First-principles data

a freestanding (101)-oriented tetragonal Hf0.5Zr0.5O2 (P42/nmc) thin film with a thickness of 6 cation layers (indexed on a 3.6 × 3.6 × 5.2 Å cell, Hf and Zr in alternate planes, with 2 H2O taken up on each face, doped with 2 N for O and 1 O vacancy per 45 Å² cell, dopants in the second cation layer at the face with the higher vacuum level before doping) was studied in r2SCAN on r2SCAN+rVV10 geometries (remark: not checked against measurements; includes a lasting rearrangement of the host), where its E_sol (NH3 in, H2O out) equals 2.600 eV per N.